{"formula": "spinel cadmium thioaluminate", "xc": "the study of doping limits (r2SCAN, against HSE06's band edges)", "n-type doping limit below the CBM [eV]": 0.54, "p-type Fermi level limit above Ev [eV]": 1.31}
{"formula": "ThBi", "sg": "Pm-3m", "case": "(221)-oriented surface", "xc": "r2SCAN meta-GGA", "surface energy σ [J/m2]": 0.84}
{"formula": "C2H4/MgO(001) (Ca site, ε = −2%)", "xc": "VASP (PBE-D3)", "Eb [eV]": 0.311}
{"formula": "Zr3Tl2N2", "sg": "P6_3mc", "xc": "r2SCAN+rVV10", "magnetic moment [μB/atom]": 0.00}
{"formula": "Li2Ce4N4S3", "sg": "I4/mmm", "xc": "r2SCAN+rVV10", "volumetric mass density [g/cc]": 5.51, "signed distance to the hull of all other phases (positive above) [meV atom⁻¹]": 59, "cohesive energy Ec [eV atom⁻¹]": 5.60}
{"formula": "Hf3Nb2Ga3", "sg": "P6_3/mcm", "case": "(10-11)-oriented surface", "xc": "r2SCAN meta-GGA", "surface energy σ [J/m2]": 2.33}
{"formula": "ScCu2GeSi", "sg": "I4mm", "xc": "r2SCAN meta-GGA", "mean atomic volume [Å3/atom]": 15.0}
{"formula": "antiperovskite Ca3PbO", "case": "(211)-oriented surface", "xc": "r2SCAN meta-GGA", "surface energy σ [J/m2]": 0.94}
{"formula": "MgNi2Ge", "sg": "Fm-3m", "xc": "r2SCAN meta-GGA", "volumetric mass density [g/cc]": 7.14, "signed distance to the hull of all other phases (positive above) [meV atom⁻¹]": 115, "cohesive energy Ec [eV atom⁻¹]": 3.97, "electronic density of states at the Fermi level N(EF) [per eV per atom]": 0.51}
{"formula": "3R-copper aluminum oxide", "xc": "r2SCAN+rVV10", "remark": "no self-trapped carrier was found", "EST(h⁺) [eV]": 0.00}
{"formula": "A-type NiSi2/Si (Pt first, doping 2 × 10²⁰ cm⁻³)", "xc": "GGA-PBE", "interfacial work of separation [J/m2]": 1.86}
{"formula": "NbRuBi", "sg": "F-43m", "xc": "r2SCAN+rVV10", "volumetric mass density [g/cc]": 10.94, "signed distance to the hull of all other phases (positive above) [meV atom⁻¹]": 51, "cohesive energy Ec [eV atom⁻¹]": 5.49}
{"formula": "Cu/Ru(0001) under −1% strain at 200 °C and 100 Pa", "xc": "RPBE", "remark": "counted from water less hydrogen", "O adsorbate energy [eV]": 0.78}
{"formula": "GaAs:Be ([Be] = 10^17 cm⁻³, growth temperature 750 °C, anion share 0)", "xc": "Our DFT code (r2SCAN)", "remark": "an upper limit", "common logarithm of the compensating charge per cubic centimetre": 12}
{"formula": "YPdGe2", "sg": "Immm", "xc": "r2SCAN meta-GGA", "enthalpy of formation [eV atom⁻¹]": -0.80}
{"formula": "PaTc", "sg": "Pm-3m", "xc": "GGA-PBE", "enthalpy of formation [eV atom⁻¹]": -0.14}
{"formula": "Sb in Ge(001) (strain −1%, Δμ_As = −0.2 eV)", "xc": "Our DFT code (LDA)", "surface energy per unit area [J/m2]": 0.593, "potential at the clearing threshold [eV]": -0.666, "avg. surface stress [N/m]": 1.63, "chemical-potential margin to the nearest phase boundary [eV]": 0.47, "energy change upon segregation ΔE_seg [eV]": -1.22}
{"formula": "Ba2GdAlO5", "sg": "P2_1/m", "xc": "r2SCAN meta-GGA", "magnetic moment [μB/atom]": 0.00}
{"formula": "GaN: GaN with 1 Mg, 2 O and 1 H added, and 1 N removed, in charge state −2, structure aa91ad", "xc": "Our DFT code (PBEsol)", "energy relative to the initial configuration [eV]": -0.13}
{"formula": "Cs20K6Si6O25", "sg": "R3", "xc": "r2SCAN meta-GGA", "mean atomic volume [Å3/atom]": 24.8}
{"formula": "Ge, doped with 10^19.92 cm⁻³ Ga and 10^20 cm⁻³ Sn, grown at 900 °C", "xc": "HSE (25% exact exchange in Si, 33% in Ge) defect energies with mass action", "base-10 logarithm of the hole concentration per cm³": 19.92}
{"formula": "Sm2PaPO4", "sg": "R-3m", "case": "element: O, temperature: 1200, vacancies: 2", "xc": "PET-OMat corrected by r2SCAN, by classical dynamics", "log O-ion conductivity (or upper bound) at 1200 K with 2% O vacancies [log₁₀ of S/cm]": -0.72, "Ea for O diffusion (2% O-site vacancies, DFT-corrected MLIP-MD) [eV]": 0.39}
{"formula": "Ti2Sb", "sg": "I4/mmm", "case": "(001)-oriented surface", "xc": "PET-MAD, on a structure that it relaxed and DFT didn't", "H adsorption energy from a machine-learned potential (structure relaxed with the same potential) [eV]": 0.30, "C adsorption energy from a machine-learned potential (structure relaxed with the same potential) [eV]": 3.40, "energy of adsorption of CH3 from a machine-learning force field (MLFF) at the MLFF-relaxed geometry [eV]": 0.79}
{"formula": "Ca3Pb2Bi2O12", "sg": "R-3", "xc": "r2SCAN meta-GGA", "volumetric mass density [g/cc]": 6.96, "signed distance to the hull of all other phases (positive above) [meV atom⁻¹]": 17, "cohesive energy Ec [eV atom⁻¹]": 4.39}
{"formula": "yttrium oxytelluride", "sg": "P-3m1", "xc": "HSE06 hybrid DFT", "computed VBM–CBM gap [eV]": 1.47}
{"formula": "TaSe2I2", "sg": "P-1", "xc": "the Bethe-Salpeter equation (on r2SCAN's bands)", "BSE binding energy of the lowest singlet exciton [eV]": 0.304, "ΔEST [meV]": 103.5}
{"formula": "matlockite-type lead fluorobromide", "case": "(001)-oriented surface", "xc": "r2SCAN+rVV10", "ionization energy [eV]": 7.44}
{"formula": "Ba2ScAlPo5", "sg": "Cmc2_1", "case": "H interstitial defect", "xc": "the study of a defect (r2SCAN, against HSE06's band edges)", "mid-gap defect formation energy in the most favourable chemical-potential limit [eV]": 1.59}
{"formula": "antifluorite potassium selenide", "xc": "r2SCAN+rVV10", "enthalpy of formation [eV atom⁻¹]": -1.29, "measured": "formation enthalpy -372.6 kJ/mol"}
{"formula": "Y3Sc4Ni2", "sg": "P-62m", "xc": "r2SCAN meta-GGA", "mean atomic volume [Å3/atom]": 23.4}
{"formula": "dissolved hydrogen in iridium containing 100 parts per million palladium at 450 °C", "xc": "VASP (PBEsol)", "diffusion barrier [eV]": 0.513, "trap binding energy Eb [eV]": 0.193, "log10 of the apparent diffusion coefficient in m²/s": -10.10, "log₁₀ of the apparent Sieverts' constant KS in mol/(m³·√Pa)": -5.87}
{"formula": "Si(111) with mixed H/I/OH termination (1/3 ML each) under −2% strain", "xc": "GGA-PBEsol", "ΔE of the grafting reaction [eV per site]": -0.436}